Computed values

When La₂PtNiN in P4/mmm, #123 is calculated with PET-OMat-S (machine-learned potential), the shear modulus (Hill average) is 30.32 GPa, the Young's modulus (Hill average) is 82.98 GPa, the elastic constant C11 is 152.6 GPa, the elastic constant C12 is 74.21 GPa, the elastic constant C13 is 72.88 GPa and the elastic constant C33 is 207.5 GPa.